Simulation summary

| Compound | Case | Method | Vertical rise Δz of Cu at 10.59 fs [angstrom] | Vertical rise Δz of Cu at 22.43 fs [angstrom] | Vertical rise Δz of Cu at 35.12 fs [angstrom] | Vertical rise Δz of Cu at 45.98 fs [angstrom] | Vertical rise Δz of Cu at 59.4 fs [angstrom] | Vertical rise Δz of Cu at 71.32 fs [angstrom] |
|---|---|---|---|---|---|---|---|---|
| initially adsorbate-free Cu(111) slab with Cl added at an areal density of 9.1 nm⁻² | recoil ejection of Cu from the surface, outward kick perpendicular to the surface on the Cu atom (9 Cu-Cu plus 3 Cu-Cl surface bonds, 1.60 Å below the top atom), 0.66 nm² supercell at 0 K, one trajectory after 7.485 eV recoil | r2SCAN molecular dynamics | 0.50 | 1.04 | 1.58 | 2.03 | 2.56 | 3.01 |